First-principles data

Compound & Case & Method & Shortest sulfur-ruthenium distance [Å] & Minimum S-S internuclear distance [Å] & Bader charge on the sulfur solute [e] & Δδ$_n$ (normal expansion, relative to clean GB) [Å] \\
\hline
S-doped (20$\bar{2}$1)[1$\bar{2}$10] symmetric tilt grain boundary in hcp Ru & sitting substitutionally on Ru positions, solute excess counted as 4.18 solute atoms per nm² & r2SCAN meta-GGA & 2.37 & 2.70 & -0.54 & -0.09 \\